First-principles data

1. Co$_2$Hf$_3$Si$_4$ (space group C2/m): PBEsol bulk modulus B$_0$ 179 GPa
2. Ta$_3$Nb$_5$N$_6$ (space group Amm2): PBEsol bulk modulus B$_0$ 313 GPa
3. Pb$_4$SnSSe$_4$ (space group I4/m): PBEsol bulk modulus B$_0$ 55 GPa
4. La$_2$Pd$_4$Zn$_3$Hg (space group C222): PBEsol bulk modulus B$_0$ 97 GPa
5. Sr$_3$Zn$_6$Ga$_3$PbGe$_2$ (space group Fmm2): PET-OMAD-S (machine-learned potential) bulk modulus B$_0$ 55 GPa
6. Mg2CoIrSn2 (space group P-4m2): PBEsol bulk modulus B$_0$ 87 GPa
7. MgHfSb (space group Fmmm): PET-OMat-S (machine-learned potential) bulk modulus B$_0$ 72 GPa
8. MoFe$_3$Ir$_{12}$ (space group P4/mmm): MACE-MPA-0 (machine-learned potential) (remark: not the ground state) bulk modulus B$_0$ 317 GPa
9. Ti$_3$AlN (space group Cmcm): r²SCAN bulk modulus B$_0$ 157 GPa
10. BaCaCoNaN (space group Imma): PBEsol bulk modulus B$_0$ 50 GPa
11. BaIrSbO6 (space group P312): PBEsol bulk modulus B$_0$ 94 GPa
12. Ba$_5$SSe$_4$ (space group Immm): PBEsol bulk modulus B$_0$ 41 GPa